DFT results

Formula & Space group & System & Functional & Remark & Result \\
\hline
dissociation of adsorbed SiHF$_3$ into adsorbed SiF$_3$ and adsorbed H on the Si-terminated (021) surface of C49-TiSi$_2$ (indexed with a < c < b) & - & - & harmonic transition-state theory on RPBE//rev-vdW-DF2 & the saddle is mainly another motion than the bond's breaking & log10 of the rate constant of the forward reaction in s⁻¹ at 200 °C 6.4; log10 of the rate constant of the forward reaction in s⁻¹ at 300 °C 7.3; log10 of the rate constant of the forward reaction in s⁻¹ at 400 °C 7.9; log10 k$_b$ (s⁻¹ per site, unit coverages) at 300 °C 4.1; log10 of the reactive sticking coefficient at 300 °C -8.6 \\
amorphous SiN:H containing 20 at.% hydrogen (modeled as Si$_{44}$N$_{62}$H$_{26}$) & - & reaction Si-H + CH3OH → Si-OCH3 + H2 of one molecule with one Si-H bond, at one 1.48 Å bond picked for a low transition state, with the attacked Si bonded to 1 H and 3 N, and the leaving H to 1 Si, at the transition state & r2SCAN+rVV10 & the glass is a bond-switching model & QTAIM charge of the attacked Si center 3.03 e; net Bader charge on the departing H -0.58 e; Bader charge q of the O from the incoming molecule -1.30 e; Bader charge on the transferred H atom 0.54 e \\
wurtzite GaN with Sc on 16.7% of the cation sites, with the dopants filling whole columns along c & - & stress-free, Ga40Sc8N48 cell, uniform polarization reversal through the layered hexagonal structure & r2SCAN+rVV10 & - & volume per cation at the transition state 22.72 Å^3; saddle-point c/a ratio 1.361; theoretical band gap E$_g$ (at the transition state) 2.0 eV \\
gaseous MoH2F4⁻ & - & doublet, anion of: tetrafluorodihydridomolybdenum & ωB97X-D3(BJ) & - & zero-point vibrational energy (ZPVE) 0.634 eV; min. harmonic vib. freq. 151 cm^-1; highest harmonic frequency 2074 cm^-1 \\
bare Ru(0001) & - & surface Ru atom (bonded to 9 Ru, and to C of the adsorbate; level with the adsorbate-free surface's top heavy atom; one of 3 alike) beside the adsorbed product of the step Pt(MeCp)Me3 → C9H15Pt* + H* (Pt(MeCp)Me3 dissociates at a C-H bond of the ring's methyl), coverage 0.99 per nm² & r2SCAN ΔSCF on r2SCAN+rVV10 geometries & its lab check passed, but had no case like this; the product may have lower forms & binding energy E$_b$ of the ruthenium 3d5/2 level with respect to the Fermi energy after calibration to one experimental line 279.70 eV; Ru 3d5/2 CLS relative to the substrate component -0.29 eV; Ru 3d5/2 core-level shift excluding final-state screening, relative to the same line of the substrate -0.27 eV; final-state component of the Ru 3d5/2 CLS (referenced to the substrate line) -0.02 eV \\
low-density non-crystalline InGaZnO$_4$ (mass density 5.53 g/cm³) & - & Ga atom (bonded to 4 O; 3.50 Å from the defect) at an O vacancy holding two H (charge 0; as two H on metals; the missing O was bonded to 1 In and 2 Ga; nearest metals Ga at 1.6 Å, In at 2.2 Å, Ga at 2.5 Å, Zn at 2.9 Å and Ga at 3.6 Å) & r2SCAN & such values missed their lab check; a learned potential made the glass & NQCC C_Q for Ga-71 12.4 MHz; asymmetry η$_Q$ of the quadrupole coupling tensor 0.70 \\
Al-terminated θ-CuAl$_2$(001) with one Cu atom 3.5 Å below the surface replaced by Ru & - & - & RPBE on rescaled rev-vdW-DF2 geometries & the same calculation in rev-vdW-DF2 missed its lab check on pure metals & E$_f$(Ru_Cu) with respect to solid Ru and Cu -1.04 eV \\
the aqueous cleavage of the Si-Ge bond of Si(OSiH3)2(GeH3)-GeH3 (a cluster model of SiGe under its native oxide) by water & - & 3 further explicit waters, in pure water, direct path with no adduct & LC-ωPBE-D3(BJ)/SMD//B3LYP-D4 & this method missed its lab check; in ωB97M-V/SMD it lies below a neighboring minimum, so is no barrier from that side & Gibbs energy ΔG of transition state 2 (transfer of hydrogen) relative to the infinitely separated reactants at 25 °C 57.0 kJ/mol \\
GaAs & F-43m & S on As's site at the antiphase boundary on (110), after sliding sideways from the ideal structure, charge +1 & r2SCAN (VASP) & not checked against measurements; the reference site may not be converged & E$_{seg}$ at the site nearest the fault plane, negative for binding 0.458 eV; E$_{seg}$ at the most stable site near the fault, negative for binding -0.076 eV \\
initially bare TiN(100), then modified (N replaced by O: 1.4 per nm²) & - & recoil ejection of TiO from the surface, kick along the outward normal to the group TiO as a whole with ligands that it shared with its neighbours, which has 4 Ti-N and 4 O-Ti bonds to the surface and whose Ti lies 0.20 Å below the highest atom, 0.71 nm² cell at 0 K & r2SCAN molecular dynamics & not checked against measurements; the threshold for a recoil of one of its atoms alone could be quite different & recoil energy at the ejection threshold 10.7 eV; ratio of the threshold recoil energy T$_{th}$ to the fixed-atom removal energy E$_{rem}$ 0.85 \\
amorphous phase of In-Ga-Zn-O with 4:1:1 cation stoichiometry & - & In atom (bonded to 6 O at 2.09 to 2.34 Å), sample 4, generated by quenching, no defect introduced & r2SCAN with semicore states & such values missed their lab check, which had only other elements; a learned potential made the glass & ¹¹⁵In NQCC (C_Q) -179 MHz \\
reaction H$_2$O$_2$ + SiHF(OH)$_2$ → H$_2$O + SiF(OH)$_3$ in aqueous solution & - & 1 M undissociated species in pure water, implicit solvent only & DLPNO-CCSD(T)/CBS//B3LYP-D4 plus ωB97M-V/SMD solvation & checked against only a few measurements & reaction free energy at 25 °C -456.8 kJ/mol \\
clean (110) surface of tungsten & - & reaction HfCp2Cl2 → Hf(C5H5)2Cl* + Cl* (HfCp2Cl2 = dichlorobis(cyclopentadienyl)hafnium) at a full inhibitor layer of (dimethylamino)trimethylsilane (bound by SiMe3(NMe2) → SiC5H14N* + ½ H2; 2.0 per nm²), less one molecule per cell,, in-plane cell area 1.48 nm² & rev-vdW-DF2//r2SCAN+rVV10 & not checked against measurements & adsorbed-product state energy with respect to the isolated reactants -1.80 eV \\
the reaction Ir(EtCp)(cod)(g) + Al(CH3CH(CH2)CH3)3(g) → IrAl(s) + cyclo[C(CCH2)CHCHCHCH](g) + 1/2 CH2CHCCH(g) + 6 CH3CCH(g) + 8 H2(g) & - & cod: 1,5-cyclooctadiene & optB88-vdW//rev-vdW-DF2 & this method missed its lab check, putting depositions too far uphill & ΔE$_{el}$ for the reaction 17.25 eV; ΔG$_{rxn}$ (200 °C, each gas at 1 bar) 5.04 eV; ΔG$_{rxn}$ (300 °C, each gas at 1 bar) 2.96 eV; ΔG$_{rxn}$ (400 °C, each gas at 1 bar) 0.88 eV \\
splitting of chemisorbed Mo(CH$_2$CHCHCH) into a molybdenum adatom and adsorbed CH$_2$CHCHCH on Mo(110) & - & - & r2SCAN+rVV10//rev-vdW-DF2 & this method puts whole depositions too far uphill & ΔE of reaction with adsorbates at infinite separation -0.07 eV \\
amorphous phase of In-Ga-Zn-O with 4:2:3 cation stoichiometry & - & O atom (bonded to 4 Zn; 3.87 Å from the defect) at interstitial H (charge -1; as a hydroxyl; nearest metals Zn at 2.4 Å, Ga at 2.5 Å, Zn at 3.0 Å, In at 3.2 Å and Ga at 3.3 Å) & LAK on r2SCAN geometries & such values missed their lab check; a learned potential made the glass; it may ionize in a larger cell; metals trap two of the electrons, and in HSE06 such forms are almost never as stable as charge +1; includes a lasting rearrangement of the glass & ¹⁷O QCC (C_Q) 1.50 MHz \\